Computed values

V4MnMgO6 (P3m1) was studied in r2SCAN+U, where its volume per atom equals 10.1 Å³ per atom.